According to rev-vdW-DF2, Pt2TeCl2 in Imm2 has a ρ of 8.57 g/cm3.
At the r2SCAN+rVV10 level, Ba3Sn2O5(OH)4 in C2 shows a ρ of 6.09 g/cm3, an energy above the convex hull of competing phases of 70 meV/atom and a cohesive energy Ec of 4.79 eV/atom.
At the r2SCAN+U level, Rb3Mo2F9 in R3m shows a ρ of 4.17 g/cm3 and an energy above the convex hull of competing phases of 56 meV/atom.
At the r2SCAN level, BaCo2Ge2 in I4/mmm shows a ρ of 6.59 g/cm3, an energy above the convex hull of competing phases of 53 meV/atom, a cohesive energy Ec of 4.18 eV/atom and a DOS(EF) of 0.29 per eV per atom.
According to r2SCAN, PbTh2O4F2 in Pmmn has a ρ of 9.23 g/cm3, an energy above the convex hull of competing phases of 52 meV/atom and a cohesive energy Ec of 6.69 eV/atom.
At the r2SCAN level, Th2Pt2In in Immm shows a ρ of 13.52 g/cm3, an energy above the convex hull of competing phases of 183 meV/atom, a cohesive energy Ec of 6.15 eV/atom and a DOS(EF) of 1.04 per eV per atom.
According to r2SCAN+rVV10, scheelite-type rubidium perrhenate has a ρ of 5.15 g/cm3 and a cohesive energy Ec of 5.43 eV/atom. As measured, it has a density of 4.99 g/cm³ (H0_4).
At the r2SCAN level, Cs2PdCl2F4 in I4/mmm shows a ρ of 4.22 g/cm3, an energy above the convex hull of competing phases of 21 meV/atom and a cohesive energy Ec of 3.32 eV/atom.